Simulation summary

At the r2SCAN level, trigonal TbErCF2 [P3m1] shows an electron effective mass of 0.55 m_e.
According to r2SCAN+rVV10, tetragonal LiAuIn2Se4 [I-42m] has an electron effective mass of 0.13 m_e.
According to r2SCAN+rVV10, monoclinic CsAg3Se2 [C2/m] has an electron effective mass of 0.21 m_e.
At the r2SCAN+rVV10 level, Rb2TcBr6 [Fm-3m] shows an electron effective mass of 1.80 m_e.